compound	system	functional	remark	result
gas-phase dissociation Hf(NMe2)3 → Hf(NMe2)2 + NMe2	-	PBE0-D3(BJ)//ωB97X-D3(BJ)	not checked against measurements	bond strength (BDE, 0 K) 3.75 eV
rutile TiO2 with 1 Si for Ti in 8 formula units	(101) film clamped to the lattice of MoO2, space group P1	PBEsol	not checked against measurements	minimum Γ-point optical phonon wavenumber (24-atom cell, without LO/TO splitting) 59 cm-1; maximum zone-center optical frequency ω_max for the 24-atom cell excluding LO-TO splitting 811 cm-1
a-HfO₂ with an OH site density of 6.7 sites/nm²	reaction O-[C5H13O2Si]* + Hf(MeCp)2Me(OMe) → O-Hf(MeCp)2(OMe)* + [C5H13O2Si]Me* (Hf(MeCp)2Me(OMe) = methoxo(methyl)bis(methylcyclopentadienyl)hafnium) at a full inhibitor layer of trimethoxy(propyl)silane (bound by Si(nPr)(OMe)3 + H* → SiC5H13O2* + CH4O; 2.5 per nm²), less one molecule per cell,, surface cell area 1.19 nm², p = 10 Pa	transition-state theory on ωB97M-V//r²SCAN+rVV10	not checked against measurements; a spectator ligand has slipped on or left its metal; an unconfirmed saddle; one patch of a glass that a learned potential made; the product can fall back, so it assumes a further step that takes 1 s; with estimated vibrations	log10 of the net turnover frequency in s⁻¹ at 150 °C, neglecting competing reactions -16.1; log10 of the net turnover frequency in s⁻¹ at 250 °C, neglecting competing reactions -16.3; log10 of the net turnover frequency in s⁻¹ at 350 °C, neglecting competing reactions -16.4
decomposition of adsorbed CNH to adsorbed NH and adsorbed atomic carbon on the Mo(110) surface	-	optB88-vdW//rev-vdW-DF2	not checked against measurements	ΔE_rxn (species adsorbed separately) -1.06 eV